We ran r2SCAN meta-GGA on K$_2$Li$_2$PdO$_4$ [C2/m, #12] and found that its potassium 3p occupation number per atom is 5.9, its band center ε_3p − E$_{VBM}$ of occupied K states is -12.87 eV, its palladium 4d occupation number per atom is 8.0, its band center ε_4d − E$_{VBM}$ of occupied Pd states is -3.53 eV, its oxygen 2p occupation number per atom is 5.1 and its band center ε_2p − E$_{VBM}$ of occupied O states is -2.00 eV.
We ran r2SCAN meta-GGA on rock-salt NbC [Fm-3m] and found that its DOS at the Fermi level is 0.35 per eV per atom.